Calculated properties

B27 TiSi was studied in LDA, where its volume equals 14.1 Å³/atom.

Within PBE, the (11-20) surface of CdZn3S4 (P3m1) (3.9 Å film) is found to have an electron affinity of 3.51 eV.

Ga1 Nb1 O4 (#119) was studied in HSE06@PBE, where its calculated band gap equals 3.77 eV.

The (100) surface of CrPAs (C2/m) (14.6 Å film) was studied in r2SCAN (remark: doubtful), where its work function equals 4.67 eV.

GeSi4C (P3m1) was studied in LDA, where its density of states within about 0.4 eV of the Fermi level equals 0.070 states/eV per atom.

Within PBE, Gd1 In1 O6 Sc2 (#164) is found to have a formation energy of -2.86 eV/atom.

A Ba dopant on a La site in tetragonal LaC₂ (on 1 of 8 sublattice sites) was studied in PBE, where its density of states within about 0.4 eV of the Fermi level equals 0.326 states/eV per atom.

The (112̄0) surface plane of ordered In₀.₅Ga₀.₅Te (#166) (8.5 Å thick film) was studied in PBEsol, where its density of states within about 0.2 eV of the Fermi level equals 0.368 states/eV per atom.

An In dopant on a Hf site (site 1 of 2) in ordered Hf₀.₇₅Zr₀.₂₅O₂ (#25) (on 1 of 6 sublattice sites) was studied in r2SCAN, where its calculated widest gap near the Fermi level equals 4.520 eV and its calculated gap between filled and empty levels equals 0.000 eV.

Within PBEsol, the (110) surface of TiRu2Al (P4/mmm) (10.7 Å film) is found to have a mean distance to the nearest neighbour of 2.570 Å, a distance between the film's outermost nuclei of 8.556 Å and a shortest distance between two atoms of 2.538 Å.

Within LDA, YBiSSe2 (R3m) is found to have an electron effective mass of 0.25 m_e.

alpha-quartz GeO₂ was studied in HSE06@PBE, where its calculated band gap equals 5.02 eV. Measurements on it find a band gap of 6.6 eV (hexagonal, quartz type).

Within RPBE, a free-standing 2D crystal of Se2 Ti1 is found to have a density of states within about 0.4 eV of the Fermi level of 0.268 states/eV per atom.

Within PBEsol, an Ag dopant on a Pt site in NiAs-type PtSn (#194) (x_Ag = 12.5%) is found to have a density of states within about 0.4 eV of the Fermi level of 0.405 states/eV per atom.

The (001) surface plane of rock-salt SnAs (17.1 Å thick film) was studied in r2SCAN+D3(BJ), where its calculated band gap equals 0.00 eV.

An As dopant on a Sb site in Ga3 S4 Sb1 (#139) (on 1 of 4 sublattice sites) was studied in PET-MAD-S 1.6 (machine-learned potential), where its substitution energy equals 0.02 eV.

Within SevenNet-0+D3(BJ) (machine-learned potential), a P dopant on a Se site in Hf1 S1 Se1 (#156) (on 1 of 9 sublattice sites) is found to have a substitution energy of 1.55 eV.

Within MACE-MPA-0 (machine-learned potential), ZrTiW12 (Cmmm) is found to have a bulk modulus of 292 GPa.

Within PBEsol, the (0001) surface plane of Mo1 Pb2 (#180) (5.0 Å thick film) is found to have a work function of 3.91 eV.

The (001) surface plane of Bi1 Pb1 (#225) (9.6 Å thick film) was studied in PBEsol, where its work function equals 4.31 eV.

Within PBEsol, the (010) surface plane of Ga1 In1 S2 Te1 (#44) (7.5 Å thick film) is found to have a surface energy of 0.33 J/m2.

Ga2 In5 N7 (#160) was studied in PBEsol, where its lattice constant a equals 3.422 Å and its lattice constant c equals 59.01 Å.

Within PBE, ordered Ga₀.₂Al₀.₈P (#82) is found to have a volume of 20.9 Å³/atom.

Zr2SO3 (Pmn21) was studied in r2SCAN+D3(BJ)-ATM (remark: doubtful: the cell and its end members may not have kept one structure), where its energy of mixing from ZrO2 and ZrS2 in the Pnma structure equals 143.8 meV/atom.

Pd1 Si2 Ti1 (#31) was studied in rSCAN, where its calculated band gap equals 0.00 eV.

Within PBEsol, wurtzite GaAs (P63mc) is found to have a shear modulus (Hill average) of 41.02 GPa, a Young's modulus (Hill average) of 103.2 GPa, an elastic constant C11 of 131.3 GPa, an elastic constant C12 of 47.23 GPa, an elastic constant C13 of 32.06 GPa and an elastic constant C33 of 152.5 GPa. In the lab, GaAs (F-43m) shows a shear modulus of 46.6 GPa and a Young's modulus of 117 GPa.

Within PBEsol, W substituting for Hf in rock-salt HfC (Fm-3m) (12.5% W) is found to have a lattice constant a of 4.563 Å, a mean distance from the doped site to its 6 nearest neighbours of 2.228 Å and a change in volume per atom of -2.734 %.

A free-standing 2D crystal of F2 O2 W1 (#26) (1-layer-thick film) was studied in rev-vdW-DF2, where its height between the outermost atoms equals 3.688 Å, its lattice constant a equals 3.886 Å and its lattice constant b equals 7.703 Å.

The (112̄0) surface plane of Mg2 S3 Se1 Zn2 (#156) (7.9 Å thick film) was studied in optB88-vdW, where its electron affinity equals 3.31 eV.

The (110) surface of TiNbRu2 (P4/mmm) (8.6 Å film) was studied in r2SCAN (remark: doubtful), where its density of states within about 0.2 eV of the Fermi level equals 0.675 states/eV per atom.

Al1 Mg1 (#166) was studied in LDA, where its density of states within about 0.4 eV of the Fermi level equals 0.421 states/eV per atom.

A free-standing 2D crystal of Cd1 Cl2 (#166) (number of layers: 3) was studied in PBE+D3(BJ), where its cleavage energy equals 0.20 J/m2.